Computed values

r2SCAN+rVV10 run on chlorinated monoclinic HfO2(-111), with 9.2 Cl per nm², top Hf atom (originally bonded to 4 O and 3 Cl) carrying 2 PEt3, 1.31 nm² cell (remark: crowded by its periodic images; includes the strain of a crowded layer) finished: Bader charge on Hf = 2.36 e, total Bader charge on the ligands = 0.37 e, outward displacement of the Hf atom = 3.93 Å, shortest Hf–surface bond length = 2.55 Å, number of surface atoms still bonded to the Hf atom = 3